| formula | symmetry | method | result |
|---|---|---|---|
| La11Rh4Ga9 | Cmmm | r2SCAN | theoretical density 7.14 g/cm^3; energy relative to the most stable decomposition products 41 meV per atom; cohesive energy of the solid 4.50 eV atom⁻¹; density of states at the Fermi level 0.71 per eV per atom |
| CaPdZn | Imma | r2SCAN | theoretical density 6.22 g/cm^3; cohesive energy of the solid 3.15 eV atom⁻¹; density of states at the Fermi level 0.535 per eV per atom |
| Mn3Ni9Ga3Al | Pm-3m | r2SCAN | theoretical density 8.19 g/cm^3; energy relative to the most stable decomposition products 30 meV per atom; cohesive energy of the solid 4.35 eV atom⁻¹; density of states at the Fermi level 0.63 per eV per atom |
| Rh7VSe36Cl24 | P1 | r²SCAN+rVV10 | theoretical density 4.19 g/cm^3; energy relative to the most stable decomposition products 16 meV per atom; cohesive energy of the solid 3.07 eV atom⁻¹ |